[PBEsol] Cr3Si-type Nb₃Pt: electronic DOS in a window of about ±0.2 eV centered on the Fermi energy = 1.265 states/eV per atom